Formula & Symmetry & System & Method & Result \\
\hline
PtNiTe$_4$ & C2/m, monoclinic & - & rVV10 & electronic density of states near the Fermi level (within about 0.2 eV) 0.528 states/eV per atom; G$_H$ 25.95 GPa; VRH-averaged elastic modulus E 66.96 GPa; Poisson's ratio (Voigt–Reuss–Hill average) 0.290 \\
fluorite-type PtAl2 & Fm-3m & -3.6% uniaxial strain along [001], other dimensions held & OFR2 & electronic density of states near the Fermi level (within about 0.2 eV) 0.386 states/eV per atom; avg. Fermi velocity v$_F$ 9.898 10⁵ m/s; E$_{strained}$ − E$_{unstrained}$ 14.11 meV/atom; tension-positive uniaxial stress -7.500 GPa \\
γ-titanium monoaluminide & P4/mmm, tetragonal & - & AM05 & electronic density of states near the Fermi level (within about 0.2 eV) 0.928 states/eV per atom; avg. Fermi velocity v$_F$ 3.623 10⁵ m/s \\
Hf$_3$S$_2$Se$_2$Te$_2$ & P3m1, trigonal & - & vdW-DF3-opt1 & electronic density of states near the Fermi level (within about 0.2 eV) 0.236 states/eV per atom \\